Calculated properties

Formula  Symmetry  Case  Theory  Remark  Result  measured
Fe6GeTe6S2  C222  -  r2SCAN+rVV10, harmonic  -  lowest optical phonon at Γ (negative if imaginary) by r2SCAN 17 cm⁻¹; highest phonon at Γ without the LO shift by r2SCAN 342 cm⁻¹; lowest phonon among the waves that double the cell (negative if imaginary) by r2SCAN 9 cm⁻¹; most imaginary phonon (negative, or 0 if there is none) by r2SCAN 0 cm⁻¹; top of the phonon spectrum by r2SCAN 342 cm⁻¹; mean phonon frequency by r2SCAN 161 cm⁻¹  -
B3 ZnO  -  temperature: 300  Boltzmann equation in r2SCAN  -  mean lattice thermal conductivity at 300 K by the Boltzmann equation in r2SCAN 52.95 W/(m K); lattice thermal conductivity in r2SCAN at 300 K in the worst direction 52.9 W/(m K); ratio of the best direction's lattice thermal conductivity to the worst's at 300 K by the Boltzmann equation in r2SCAN 1.00; mean width of the phonons, as a share of their frequency, at 300 K by the Boltzmann equation in r2SCAN 0.72 %; share of the lattice thermal conductivity that is tunnelling between modes at 300 K by the Boltzmann equation in r2SCAN 0.50 %  ZnO (wurtzite, P63mc): thermal conductivity = 0.54 W/(cm K) (approximate value)
SrIn2SbAs  P-3m1  -  HSE06+D3  -  net magnetic moment 0.0 μB/atom  -
MgSn2F6  Pmn21  -  r2SCAN+rVV10  -  shear modulus 23 GPa; Young's modulus 56 GPa  -
CaSb2O4  P4_2/mbc  -  r²SCAN  -  formation energy -2.0 eV/atom  -
MgZnS2  I-42d  temperature: 300, mass of: Zn, mass: 24.3  Boltzmann equation in the hybrid HSE06, with Zn's mass set to 24.3  -  mean lattice thermal conductivity at 300 K by the Boltzmann equation in HSE06, with one element's mass changed 31.78 W/(m K); lattice thermal conductivity in its best direction at 300 K by the Boltzmann equation in HSE06, with one element's mass changed 32.48 W/(m K); lattice thermal conductivity in its worst direction at 300 K by the Boltzmann equation in HSE06, with one element's mass changed 31.43 W/(m K); ratio of the best direction's lattice thermal conductivity to the worst's at 300 K by the Boltzmann equation in HSE06, with one element's mass changed 1.03; mean lattice thermal conductivity with one isotope of each element at 300 K by the Boltzmann equation in HSE06, with one element's mass changed 33.24 W/(m K); mean width of the phonons, as a share of their frequency, at 300 K by the Boltzmann equation in HSE06, with one element's mass changed 0.65 %  -
Zn2WMo2O8  Cmc21  temperature: 300  HSE  -  lattice thermal conductivity in its best direction at 300 K by the Boltzmann equation in HSE06 11.55 W/(m K); mean lattice thermal conductivity with one isotope of each element at 300 K by the Boltzmann equation in HSE06 9.36 W/(m K); share of the heat-carrying phonons' scattering that is by four-phonon collisions at 300 K by the Boltzmann equation in HSE06 5.4 %; free path beyond which half of the heat is carried at 300 K by the Boltzmann equation in HSE06 69.6 nm; lattice thermal conductivity along a at 300 K by the Boltzmann equation in HSE06 9.96 W/(m K); lattice thermal conductivity along b at 300 K by the Boltzmann equation in HSE06 11.55 W/(m K)  -
Hf3BN2  Immm  -  r²SCAN  -  volume 12 Å³/atom  -
Pd2AgAu2  Cmmm  spin-orbit: if heavy  the Boltzmann equation for a metal (r2SCAN, scaled by Ziman's formula, with PBEsol's spin-orbit correction)  -  phonon-limited resistivity at 77 K by Ziman's formula in r2SCAN, with any correction for spin-orbit coupling 0.80 μΩ cm  -
AgZn2GaO4  I-42m  -  r²SCAN  -  volume 13 Å³/atom  -
CoGa2  P4/mmm  -  r2SCAN, for the best-conducting or the mean polarisation  above a zero of ε1 at 1.79 eV that is too damped to count  energy of the lowest plasmon for the best-conducting or the mean polarisation 15.13 eV  -
PtSe  P42/mmc  (101) surface  r²SCAN  -  ionization energy 5.4 eV  -
LiMn3AsTe3  R3m  -  r²SCAN  -  bulk modulus 31 GPa  -
orthorhombic perovskite CaIrO3  -  -  r2SCAN, from the optical spectrum  -  plasma energy of the free electrons 1.94 eV  -
ZnGaSnAs3  C222_1  temperature: 300  Boltzmann equation in r2SCAN+rVV10  -  mean lattice thermal conductivity in r2SCAN with dispersion forces at 300 K 18.9 W/(m K); lattice thermal conductivity in its worst direction at 300 K by the Boltzmann equation in r2SCAN 16.62 W/(m K); ratio of the best direction's lattice thermal conductivity to the worst's at 300 K by the Boltzmann equation in r2SCAN 1.24; mean width of the phonons, as a share of their frequency, at 300 K by the Boltzmann equation in r2SCAN 0.90 %; share of the lattice thermal conductivity that is tunnelling between modes at 300 K by the Boltzmann equation in r2SCAN 1.00 %  -
Sn2As3P  Cm  -  HSE  -  net magnetic moment 0.0 μB/atom  -
Pd6ThO8  Fm-3m  -  HSE  -  calculated least direct gap 2.87 eV  -
V3(BO3)2  Pnnm  temperature: 300  r2SCAN+U  -  share of the heat-carrying phonons' scattering that is by four-phonon collisions at 300 K by the Boltzmann equation in r2SCAN+U 5.1 %; free path beyond which half of the heat is carried at 300 K by the Boltzmann equation in r2SCAN+U 69.0 nm  -
Mn7CoBi4Sb4  C2/m  -  GGA-PBEsol  -  phonon-limited resistivity at 300 K along the best direction 31.73 μΩ cm; mean spin polarisation of a current that phonons alone scatter 77 %; size of the mean spin polarisation of a current that phonons alone scatter 77 %; largest spin polarisation along any direction of a current that phonons alone scatter 83 %  -
Be7SiN6  C222  -  r²SCAN  -  bulk modulus 232 GPa  -
ZnAl2Se3  P3m1  -  HSE06+D3  -  calculated least direct gap 2.25 eV; calculated band gap with spin-orbit coupling 1.93 eV; density 4.27 g/cm³; energy above competing phases 100 meV/atom  -
Ti3B2C2  R-3m  -  r²SCAN  -  shear modulus 224 GPa; Young's modulus 520 GPa  -
FeAlF5  C2/m  -  r2SCAN+U  -  formation energy -3.3 eV/atom  -
Na2NiBeGa4As3  R3m  -  phonons alone in PBEsol, at 300 K  -  mean free path of electrons at 300 K 20.4 nm  -